| formula | symmetry | system | functional | theoretical band gap [eV] | experimental value |
|---|---|---|---|---|---|
| Mo2PtNi | P4/mmm | - | LDA | 0.0 | - |
| Heusler HfCu2Al | Fm-3m | - | HSE06 | 0.0 | - |
| P2 S1 Se2 | C2/m | - | SOGGA11-X | 2.3 | - |
| Nb3 Te2 | I4/mmm | biaxial ε∥ = -1%, (001) plane | HSE06+D3(BJ) | 0.0 | - |
| Hf1 N2 O1 Ti1 | I4mm | biaxial ε∥ = -0.8%, (110) plane | HSE12 | 2.4 | - |
| Al1 Li2 S3 Se1 Y1 | Pm | in the Li2YScSeS3 lattice | evGW0@r2SCAN | 2.8 | - |
| Cl5 Cs4 Tl1 | I4 | ε_[100] = +2.4%, uniaxial | N12-SX | 5.3 | - |
| Hg1 Mg1 S2 | C2/m | in the MgHgSe2 lattice | r2SCAN0 | 3.4 | - |
| Ca1 Mg1 O2 Rh2 | Fmmm | - | HISS | 0.0 | - |
| CuInS2 | P3m1 | - | HSEsol | 1.4 | CuInS2 (tetragonal, I-42d): band gap = 1.5 eV (direct) |
| Nb1 Ru3 Ta1 Ti1 | P4mm | - | PBEsol+DMFT | 0.0 | - |
| Ag2ScBO4 | I-4 | - | PBEsol | 0.8 | - |